Simulation summary

HSE06 run on tetragonal Sc2MnAuC [P4/mmm], under an applied pressure of 4 GPa (remark: not the ground state; without LO-TO splitting) finished: highest zone-center phonon frequency = 674 cm⁻¹